DFT results

According to PBEsol on r²SCAN geometries, the recoil ejection of In from the surface of bare bixbyite In2O3(111) (In atom 0.87 Å below the topmost atom, with 5 In-O bonds to the surface, recoil along the outward surface normal, 1.78 nm² cell, 0 K) (remark: not checked against measurements) has a frozen-atom removal energy (to take neutral In far away with every atom frozen) of 11.97 eV.

At the DFT-HSE06 level, a nearest-neighbor H$_\text{i}$–V$_\text{Al}$ pair in θ-aluminium oxide (charge 0, spin 1, on the Al site with 4 O at a mean 1.77 Å, about C1 symmetry, nucleus: O with 3 Al at 1.80 to 1.94 Å, 3.05 Å from the atom with the most spin) shows a principal ¹⁷O hyperfine value (smallest in size) of 15.8 MHz, a principal ¹⁷O hyperfine value (middle in size) of 16.5 MHz, a principal ¹⁷O hyperfine value (largest in size) of -108 MHz and a core-polarization part of the isotropic ¹⁷O hyperfine coupling of 35.0 MHz.

At the DFT-HSE06 level, an N vacancy with added H and F near the interface of Al2O3 on GaN(0001) (in the GaN, 1.5 Å away from interface 1 with Al$_2$O$_3$, gallium face (0001)) (remark: one site in one model; a metastable level; this method missed its lab check) shows a transition level above valence band of GaN (0/-1) of 2.12 eV.

According to r²SCAN+rVV10, the reaction Sn* + 4 F* + 2 C2H6(g) → Sn vacancy + SnF2(C2H5)2(g) + 2 HF(g) at a top Sn atom (originally bonded to 6 F) on SnF$_4$ (001) (in-plane supercell area: 1.65 nm2) (remark: this method missed its lab check on which materials etch) has an overall reaction energy per atom removed of 5.64 eV.

According to DFT-r2SCAN, an In atom (bonded to 5 O at 2.04 to 2.44 Å) in amorphous In-Ga-Zn oxide (In:Ga:Zn = 1:4:1) (defect-free, quenched sample 6) (remark: such values missed their lab check, which had only other elements; a learned potential made the glass) has a quadrupole coupling C_Q of ¹¹⁵In of -284 MHz and a field-gradient asymmetry η of 0.84.

At the DFT-r2SCAN level, Co diffusion along the Σ17 (410)[001] symmetric tilt grain boundary in fcc Cu (remark: this method missed its lab check) shows a migration barrier of the pair of substitutional Co and a vacancy on Cu sites (along [001]) of 0.79 eV, a migration barrier of the pair of substitutional Co and a vacancy on Cu sites (along [1-40]) of 0.90 eV and a migration barrier of the Co interstitial or interstitialcy (along [001]) of 0.28 eV.

According to r²SCAN+rVV10, bis(cyclopentadienyl)ruthenium adsorbed on a bare Rh(111) slab (molecular adsorbate, areal density 1.01 nm⁻²) (remark: partly dissociated, with a bond stretched by over 18%; at best metastable, as a reacted form is lower in r2SCAN+rVV10) has a largest change in Ru-C bond length on adsorption of 2.121 Å, a largest change in C-C bond length on adsorption of 0.072 Å and a largest change in C-H bond length on adsorption of 0.017 Å.

At the r²SCAN molecular dynamics level, the recoil ejection of Hf from the surface of reconstructed clean m-HfO$_2$(001) surface, subsequently with O exchanged for 2 Br (0.9 per nm²) (out-of-plane outward kick to Hf, recoil energy 14.96 eV, surface bonds 5 Hf-O and 1 Hf-Br, 1.92 Å below the highest atom, 1.06 nm² cell, T 0 K, one MD run) (remark: may be off, as the trajectory didn't conserve energy well) shows a gain in potential energy (at 14.42 fs) of 1.63 eV, a gain in potential energy (at 26.81 fs) of 3.22 eV, a gain in potential energy (at 43.08 fs) of 4.75 eV, a gain in potential energy (at 60.53 fs) of 6.04 eV, a gain in potential energy (at 78.53 fs) of 7.91 eV and a gain in potential energy (at 101.16 fs) of 9.81 eV.

According to harmonic transition-state theory on rev-vdW-DF2, the step SiH$_3$CH$_3$* → SiH$_2$CH$_3$* + H* on EtCp-precovered CoSi(100) (Co/Si termination, 1.9 EtCp nm⁻²) (periodic surface cell of 1.56 square nanometres) (remark: this method missed its lab check on clean surfaces' barriers) has a log10 of the backward rate constant in s⁻¹ (300 °C, per site at unit coverages) of 8.9 and a log10 of the reaction probability per collision from the gas (300 °C, if the layer doesn't block it) of 0.0.

According to DFT-HSE06, P on Ga's site in zinc-blende GaP (space group F-43m) (net spin 1 μB at charge +1 and 0 μB at charge 0) (remark: one vibration describes it poorly; such values missed their lab check) has an effective phonon energy (charge +1, along the +1/0 configuration coordinate) of 25 meV, a Huang Rhys factor (charge 0, from the geometry of charge +1) of 14 and an effective phonon energy (charge 0, along the +1/0 configuration coordinate) of 26 meV.

According to DFT-HSE06, La on Zr's site next to Si on Zr's site in monoclinic ZrO2 (space group P21/c) (charge 0, spin 1/2, about C1 symmetry, nucleus: Si with 4 O at 1.63 to 1.69 Å, part of the defect, 3.07 Å from the atom with the most spin) (remark: a lower, rearranged state exists; the isotropic part lacks core polarization) has a principal ²⁹Si hyperfine value (smallest in size) of 8.86 MHz, a principal ²⁹Si hyperfine value (middle in size) of 9.74 MHz and a principal ²⁹Si hyperfine value (largest in size) of 10.4 MHz.

According to PBEsol ΔSCF on r²SCAN+rVV10 geometries, an N atom (in C5H9N2, which has no bond to the surface; bonded to 3 C; one of 2 alike) of reacted 1,3-dimethylimidazol-2-ylidene (turned into C5H9N2 (with H from the slab, with no bond to the surface)) on hydroxylated anatase TiO$_2$(001) slab with 4.7 terminally bound OH per nm² of surface (surface coverage 0.78 nm⁻²) (remark: the real surface's full reconstruction is left out; other products may be lower) has a core-level N 1s binding energy (from the vacuum level of the adsorbate-free surface, calibrated to one measured line) of 407.87 eV.

At the rev-vdW-DF2 on r²SCAN+rVV10 geometries level, the reaction Zn-O + H2 → Zn-H + H-O of one molecule with one Zn-O bond in glassy Zn$_2$SiO$_4$ (one reaction site selected for a low transition state, bond length 3.36 Å, 3 O on the attacked Zn, 1 Si and 2 Zn on the leaving O, angles to that bond at O of 65°, 113° and 139°) (remark: barely checked against measurements; a learned potential made the glass; other bonds change too; probably about 0.2 eV too low, to judge by coupled cluster on molecules; the search is unsure in glasses with a metal; reducing the cations instead may be far more favourable; the attacked bond doesn't fully break; a higher saddle may lie on the way) shows an activation barrier (from the molecule's lowest state beside the bond) of 0.27 eV.

At the HSE06 ΔSCF on r²SCAN+rVV10 geometries level, a C atom (in C6H17HfN2O; bonded to 3 H and C; one of 2 alike) of the adsorbed product of the step O-Hf(NEtMe)3* + H2O → O-Hf(NEtMe)2(OH)* + HNEtMe (earlier: Hf(NEtMe)4 binds at O-H and loses NEtMe as HNEtMe) on amorphous InGaZnO$_4$ with a surface OH density of 6.9 nm⁻² (surface coverage 0.86 nm⁻²) (remark: its lab check passed, but had no case like this; one small patch, and a learned potential made the glass; the surface is metastable, as it has a lower form; the product may have lower forms) shows a core-level C 1s binding energy (from the vacuum level of the adsorbate-free surface, calibrated to one measured line) of 289.02 eV.

At the r²SCAN+rVV10 level, the band of the bend of OH bonded to Hf (one mode per cell) at the reacting site before the step Hf-O-H* + SiMe3(NMe2) → Hf-O-SiMe3* + HNMe2 (earlier: HfCl4 binds at O-H and loses Cl as HCl, then H2O replaces the grafted group's Cl with OH, releasing HCl (three times)) on Q³ α-cristobalite SiO$_2$(101) surface (4.9 SiOH nm⁻²) (slab model with a cell area of 1.6 nm²) (remark: such values missed their lab check in r2SCAN+rVV10; less sure, as it couples to atoms that were held) shows a harmonic wavenumber of 744 cm-1.

According to ωB97X-D3(BJ), the transition state of the gas-phase ligand exchange Pt(CH3)2(cod) + GeH4 → PtH(CH3)(cod) + GeH3CH3 (singlet path, step 1 of 2; cod: 1,5-cyclooctadiene) has a magnitude of the imaginary frequency of 75 cm-1, a Pt-Ge distance (additional bond between the two reactants) of 2.71 Å, a Pt-Ge Mayer bond order (additional bond between the two reactants) of 0.36 and a total Hirshfeld charge on the first reactant's atoms of 0.03 e.